With SevenNet-l3i5 (machine-learned potential), we obtain for Ni3Ta (Pm-3m) (remark: without LO-TO splitting) an ω_max(Γ) of 259 cm^-1.
With DFT (LDA), we obtain for BGa3P4 (Amm2) an orientationally averaged effective hole mass (harmonic average) of 0.222 mₑ.
Calculations on AlMo2Ru3 (Cmmm) with DFT (r2SCAN) yield a density of electronic states g(E) within roughly 0.2 eV on either side of the Fermi level of 0.785 states/eV per atom, a direction-averaged ω_p of 5.215 eV and an orientation-averaged ρλ product of 8.394 10⁻¹⁶ Ω m².
With PET-MAD-S 1.6 (machine-learned potential), we obtain for hexagonal diamond silicon (+4.5% shear strain between [1-100] and [0001]) a lowest zone-center optical phonon frequency (negative if imaginary) of 122.2 cm^-1.